First-principles data

## Zr3FeO in Pm-3m, lattice fixed to that of Zr3TiO
PET-OMat-S (machine-learned potential) results
remark: without LO-TO splitting
highest Γ-point phonon frequency: 490 cm^-1